First-principles data

| compound | system | method | remark | result |
|---|---|---|---|---|
| ZrSiO4 with an amorphous structure | reaction Zr-O + H2O → Zr-OH + H-O of one molecule with one Zr-O bond, activated complex at one 2.07 Å bond selected for a low-lying TS, attacked Zr centre with 5 O ligands, departing O linked to 3 Zr at 99° and 155° to that bond | r2SCAN+rVV10 | a learned potential made the glass; other bonds change too; the attacked bond doesn't fully break | attacked-Zr Bader charge 2.66 e; Bader charge on the leaving O atom -1.34 e; Bader charge q of the O from the incoming molecule -1.32 e; transferred-H Bader charge 0.63 e |
| ZrO2 with an amorphous structure | reaction Zr-O + NH3 → Zr-NH2 + H-O of one molecule with one Zr-O bond, at one 2.18 Å bond picked for a low product, with the attacked Zr bonded to 6 O, and the leaving O to 4 Zr at angles of 100°, 103° and 106° to the bond, with the molecule beside it, before it reacts | r2SCAN+rVV10 | a learned potential made the glass; other bonds change too | attacked-Zr Bader charge 2.65 e; Bader charge on the leaving O atom -1.34 e; Bader charge q of the N from the incoming molecule -1.31 e; transferred-H Bader charge 0.45 e |